{"compound": "wurtzite BeO", "space_group": "P6_3mc, hexagonal", "system": "(10-10) slab, 9.3 Å film", "method": "LDA", "ionization potential [eV]": 7.14}
{"compound": "SnCdO2", "system": "sheet", "method": "PBEsol", "remark": "doubtful", "ionization potential [eV]": 5.21}
{"compound": "rhombohedral ordered InSe0.5S0.5", "space_group": "R3m, rhombohedral", "system": "two-dimensional structure, 1 layer", "method": "LDA", "remark": "doubtful", "ionization potential [eV]": 6.30}
{"compound": "orthorhombic Ga2AlAsSb2", "space_group": "Imm2, orthorhombic", "system": "(100) slab, 8.6 Å film", "method": "HSE06@PBE", "ionization potential [eV]": 4.97}
{"compound": "ferroelectric orthorhombic HfO2", "system": "(100) slab, 10.5 Å film", "method": "HSE06@PBE", "ionization potential [eV]": 5.11}
{"compound": "chalcopyrite ZnSiP2", "space_group": "I-42d", "system": "(110) surface, 5.7 Å film", "method": "LDA", "ionization potential [eV]": 5.63}
{"compound": "ZrSSe", "space_group": "P3m1", "system": "sheet, 2 layers", "method": "LDA", "remark": "doubtful", "ionization potential [eV]": 5.99}
{"compound": "hexagonal CsLiS", "space_group": "P6_3/mmc, hexagonal", "system": "(11-20) slab, 8.5 Å film", "method": "PBE", "ionization potential [eV]": 3.56}
{"compound": "wurtzite MgO", "space_group": "P6_3mc, hexagonal", "system": "(10-10) slab, 11.4 Å film", "experiment": "MgO (Fm-3m): ionisation energy = 6.7 eV (MIES)", "method": "LDA", "ionization potential [eV]": 5.75}
{"compound": "low cristobalite (SiO2)", "system": "(100) slab, 7.6 Å film", "experiment": "SiO2 (amorphous): ionisation energy = 9.4 eV", "method": "PBE+D3", "ionization potential [eV]": 7.99}
{"compound": "tetragonal ordered Na2S0.5Se0.5", "space_group": "P4/mmm, tetragonal", "system": "(101) slab, 11.5 Å film", "method": "LAK", "ionization potential [eV]": 4.27}
{"compound": "tetragonal ordered SrZr0.5Ti0.5O3", "space_group": "I4/m, tetragonal", "system": "(100) slab, 11.2 Å film", "method": "PBEsol", "ionization potential [eV]": 6.18}
{"compound": "orthorhombic Si2CGe", "space_group": "Pmn2_1, orthorhombic", "system": "(100) slab, 12.4 Å film", "method": "vdW-DF-C09", "ionization potential [eV]": 4.94}
{"compound": "LaSi2NbO8", "space_group": "I-4m2", "system": "(100) surface, 10.3 Å film", "method": "optB88-vdW", "ionization potential [eV]": 7.06}
{"compound": "In3GaSe3S", "space_group": "Cm", "system": "sheet, 2 layers", "method": "r²SCAN+D4", "remark": "doubtful", "ionization potential [eV]": 5.77}
{"compound": "monoclinic ordered Ga0.75Al0.25P0.75As0.25", "space_group": "Cm, monoclinic", "system": "(010) slab, 3.9 Å film", "method": "HSE06@PBE", "ionization potential [eV]": 6.06}